Computed values

r2SCAN+rVV10 gives the etch step (*Si)GeCl3 + *Si-Cl → *Si-*Si + GeCl4(g), where the two that stay were already bonded before the step (GeCl4 leaving, with a neighbour's Cl; once the site has reacted with 2 HCl) on Si0.5Ge0.5(100)-(2×1), with one Cl on each dimer atom (at the Ge that starts bonded to Cl at 2.15, Cl at 2.16, Cl at 2.16 and Si at 2.45 Å, whose 2.45 Å bond breaks, 1.22 nm² cell) (remark: this method missed its lab check on barriers; a higher saddle may lie on the way; includes the strain of a crowded layer; may include the relief of strain in an etched pit; one random arrangement of the alloy; the saddle covers only part of the step) a transition-state energy relative to the adsorbed products of 0.19 eV.
r2SCAN+rVV10 gives ZrO2 in the antipolar Pbca structure, dual-substituted on the cation sublattice with 3.12% La and 3.12% V (zero pressure, one Zr30LaVO64 SQS) an ECN(O) of 3.3 and an average bond length lav of O of 2.137 Å.